Simulation summary

We ran r2SCAN molecular dynamics on the recoil ejection of SiH from the surface of Si(100)-(2×1), with one NH2 and one H on each dimer, and every NH2 on the same side of the row (kick along the outward normal to the group SiH as a whole, which has 3 Si-Si bonds to the surface and whose Si lies 2.28 Å below the highest atom, 1.18 nm² cell at 0 K, one trajectory after a recoil of 9.659 eV) and found that its surface-normal KE of SiH at 80.19 fs is 0.87 eV, its surface-normal KE of SiH at 102.65 fs is 0.61 eV and its surface-normal KE of SiH at 131.22 fs is 0.38 eV.